{"compound": "a-Ta2O5 (4.7 OH/nm²)", "system": "O atom (in C4H14N2OZr; bonded to H and Zr; accepting an H bond from O, donating an H bond to O) of the adsorbed product of the step O-Zr(NMe2)3* + H2O → O-Zr(NMe2)2(OH)* + HNMe2 (earlier: Zr(NMe2)4 binds at O-H and loses NMe2 as HNMe2), surface concentration Γ = 0.79 nm⁻²", "method": "HSE06 ΔSCF on r²SCAN+rVV10 geometries", "remark": "not checked against measurements; one small patch, and a learned potential made the glass; the surface is metastable, as it has a lower form; one NMe2 had taken a further hydrogen beforehand, which the equation doesn't show; the product may have lower forms", "oxygen 1s core-electron binding energy shift (ΔCEBE) from O bonded to 2 H in gaseous H2O [eV]": -3.90}
{"compound": "gaseous SiCl3(iPr-amd)", "system": "name: trichloro(N,N'-diisopropylacetamidinato)silane", "method": "binary-encounter-Bethe (BEB) theory on Hartree-Fock orbitals with an ωB97M-V threshold", "remark": "not checked against measurements", "electron-impact TICS at 70 eV [Å²]": 34.7, "electron-impact TICS at 100 eV [Å²]": 33.9, "electron-impact TICS at 200 eV [Å²]": 26.9, "electron-impact TICS at 500 eV [Å²]": 15.7, "electron-impact TICS at 1000 eV [Å²]": 9.50}
{"compound": "MoF6(a) + Si(CH3)3(a) → MoF5(a) + SiF(CH3)3(a) on a Mo(110) surface", "method": "harmonic transition-state theory on RPBE//rev-vdW-DF2", "remark": "an adsorbed state has a lower form, perhaps behind a barrier; a lower minimum lies just before the saddle; only an estimate, as no saddle converged; further bonds break past the saddle", "log10 k_fwd (s⁻¹ per site, unit coverages) at 200 °C": 10.5, "log10 k_fwd (s⁻¹ per site, unit coverages) at 300 °C": 10.7, "log10 k_fwd (s⁻¹ per site, unit coverages) at 400 °C": 10.9}
{"compound": "Si(110), with one H on each top Si atom", "system": "Ru atom (in HO4Ru; bonded to H and 4 O, and to 2 Si of the surface) of reacted RuO4 (split into HO3Ru (with H from the slab, on Si) and O (on Si)), coverage 0.80 per nm²", "method": "r²SCAN on r²SCAN+rVV10 geometries", "remark": "other products may be lower", "Bader charge on Ru in the ground state [e]": 0.68, "final-state partial charge on Ru from Bader analysis, including the charge of the core hole [e]": 0.35, "adsorbate Bader electron gain in the core-hole state (overstates charge transfer)": 0.90}